{"formula": "Lu2ZnSb (lutetium zinc antimonide)", "sg": "#38", "xc": "LDA (VWN)", "density of states N(E) averaged over approximately E_F ± 0.2 eV [states/eV per atom]": 0.635, "average band velocity magnitude at E_F [10⁵ m/s]": 3.769}